Computed values

We ran r2SCAN+SOC on Cs2BeSe2 (space group Cmmm) and found that its bandgap (r2SCAN, SOC included) is 3.24 eV.
We ran r2SCAN+SOC on Ba2H3Cl (space group No. 164) and found that its bandgap (r2SCAN, SOC included) is 2.56 eV.